When an O atom (bonded to 1 In, 1 Ga and 1 Zn at 1.80 to 2.17 Å) in InGaZnO4 (amorphous, low density, 5.53 g/cm³) (quenched, defect-free, sample ID 4) is calculated with r2SCAN (remark: such values missed their lab check; a learned potential made the glass), the oxygen-17 quadrupolar coupling C_Q is 4.75 MHz and the quadrupolar asymmetry parameter ηQ is 0.69.